Crystal; Symmetry; System; Method; Remark; Result
trigonal Co₂NiTe₆; P3̄1m, no. 162; sheet, number of layers: 1; PBEsol+DMFT; -; "maximum long-time d-shell magnetic moment in the paramagnetic phase 0.092 μB; largest equal-time local magnetic moment of any d shell 1.333 μB; mass enhancement factor 1.165"
Mo2CrRuN4; P-3m1; Cl substituting for N (next to 3 Mo and 3 Ru), 1 in 16; PBEsol+DMFT; -; "maximum long-time d-shell magnetic moment in the paramagnetic phase 1.724 μB; largest equal-time local magnetic moment of any d shell 2.457 μB"
orthorhombic Bi₂Fe₄O₉; Pbam, no. 55; fluorine substituting for oxygen (site 3 of 4), on 1 of 18 sublattice sites; PBEsol+DMFT; not the ground state; "maximum long-time d-shell magnetic moment in the paramagnetic phase 4.751 μB; largest equal-time local magnetic moment of any d shell 4.774 μB"
cubic FeIr₃; Pm3̄m, no. 221; -; PBEsol+DMFT; -; "maximum long-time d-shell magnetic moment in the paramagnetic phase 1.145 μB; largest equal-time local magnetic moment of any d shell 2.167 μB"
VW2Si6; I4/mmm; (110) surface, 6.7 Å film; PBEsol+DMFT; -; "maximum long-time d-shell magnetic moment in the paramagnetic phase 0.954 μB; largest equal-time local magnetic moment of any d shell 2.097 μB; mass enhancement factor 1.256"
epsilon-TiO; -; lithium substituting for titanium (3-fold site), on 1 of 18 sublattice sites; PBEsol+DMFT; -; "maximum long-time d-shell magnetic moment in the paramagnetic phase 0.105 μB; largest equal-time local magnetic moment of any d shell 1.486 μB"
cubic Fe₁₁Si₅; Pm3̄m, no. 221; -; PBEsol+DMFT; -; "maximum long-time d-shell magnetic moment in the paramagnetic phase 2.350 μB; largest equal-time local magnetic moment of any d shell 2.612 μB"
NaLiFe2P2; P4mm; -; PBEsol+DMFT; -; "maximum long-time d-shell magnetic moment in the paramagnetic phase 0.201 μB; largest equal-time local magnetic moment of any d shell 1.701 μB"
tetragonal La₂Ni₂Sn; P4/mbm, no. 127; neutral nickel monovacancy, 30-atom supercell; PBEsol+DMFT; -; "maximum long-time d-shell magnetic moment in the paramagnetic phase 0.073 μB; largest equal-time local magnetic moment of any d shell 1.001 μB"
cubic Mn₃GaN; Pm3̄m, no. 221; iron substituting for gallium, on 1 of 7 sublattice sites; PBEsol+DMFT; -; "maximum long-time d-shell magnetic moment in the paramagnetic phase 2.102 μB; largest equal-time local magnetic moment of any d shell 2.591 μB"
hexagonal Zr₆RuSe₂; P6̄2m, no. 189; -; PBEsol+DMFT; -; "maximum long-time d-shell magnetic moment in the paramagnetic phase 0.070 μB; largest equal-time local magnetic moment of any d shell 1.515 μB; mass enhancement factor 1.011"
CoPt3; Pm-3m; Nb substituting for Co, 25% Nb; PBEsol+DMFT; -; "maximum long-time d-shell magnetic moment in the paramagnetic phase 1.747 μB; largest equal-time local magnetic moment of any d shell 1.946 μB"
Sr2RuAlO6; Fm-3m; Na substituting for Sr, 1 in 8; PBEsol+DMFT; not the ground state; "maximum long-time d-shell magnetic moment in the paramagnetic phase 2.028 μB; largest equal-time local magnetic moment of any d shell 2.452 μB"
Ti3Ir2Zn3; P-62m; (10-10) surface, 6.0 Å film; PBEsol+DMFT; -; "maximum long-time d-shell magnetic moment in the paramagnetic phase 0.287 μB; largest equal-time local magnetic moment of any d shell 1.662 μB; mass enhancement factor 1.203"
cubic Mn₂CoSb; F4̄3m, no. 216; neutral manganese on the cobalt site, 32-atom supercell; PBEsol+DMFT; -; "maximum long-time d-shell magnetic moment in the paramagnetic phase 3.308 μB; largest equal-time local magnetic moment of any d shell 3.497 μB"
TiMnO4; P2/c; (001) surface, 7.3 Å film; PBEsol+DMFT; not the ground state; "maximum long-time d-shell magnetic moment in the paramagnetic phase 2.906 μB; largest equal-time local magnetic moment of any d shell 3.106 μB"
TaTi2Nb3Pt2; C2; -; PBEsol+DMFT; -; "maximum long-time d-shell magnetic moment in the paramagnetic phase 0.107 μB; largest equal-time local magnetic moment of any d shell 1.750 μB; mass enhancement factor 1.109"
tetragonal La₂Rh₃NiAs₄; P4̄m2, no. 115; germanium substituting for arsenic (site 3 of 3), Ge doping level: 25%; PBEsol+DMFT; -; "maximum long-time d-shell magnetic moment in the paramagnetic phase 0.100 μB; largest equal-time local magnetic moment of any d shell 1.189 μB"
tetragonal Fe₂Co; I4/mmm, no. 139; -; PBEsol+DMFT; -; "maximum long-time d-shell magnetic moment in the paramagnetic phase 2.138 μB; largest equal-time local magnetic moment of any d shell 2.534 μB"
tetragonal Zr₄TiC₅; I4/mmm, no. 139; -; PBEsol+DMFT; -; "maximum long-time d-shell magnetic moment in the paramagnetic phase 0.034 μB; largest equal-time local magnetic moment of any d shell 1.475 μB; mass enhancement factor 1.010"
tetragonal La₄Ni₃Sb₈; P4̄m2, no. 115; neutral lanthanum monovacancy (13-fold site), 30-atom supercell; PBEsol+DMFT; -; "maximum long-time d-shell magnetic moment in the paramagnetic phase 0.062 μB; largest equal-time local magnetic moment of any d shell 0.976 μB"
Ni; Fm-3m; -; PBEsol+DMFT; -; "maximum long-time d-shell magnetic moment in the paramagnetic phase 0.311 μB; largest equal-time local magnetic moment of any d shell 1.038 μB"
monoclinic Co₃NiGe₈; C2, no. 5; -; PBEsol+DMFT; -; "maximum long-time d-shell magnetic moment in the paramagnetic phase 0.085 μB; largest equal-time local magnetic moment of any d shell 1.352 μB"
LiCrP2O7; P21; As substituting for O (site 1 of 7), 1 in 28; PBEsol+DMFT; -; "maximum long-time d-shell magnetic moment in the paramagnetic phase 2.952 μB; largest equal-time local magnetic moment of any d shell 3.076 μB"